Ta2Ti3Ir in R-3m, No. 166 by HISS => volume 16.5 Å³ per atom